DFT results

Sr3Sb2O8 in R-3m by MACE-MPA-0 (machine-learned potential) (remark: without LO-TO splitting) -> highest zone-center phonon frequency 794 cm⁻¹
ReNi7 in No. 225 by SevenNet-0 (machine-learned potential) (remark: without LO-TO splitting) -> highest zone-center phonon frequency 279 cm⁻¹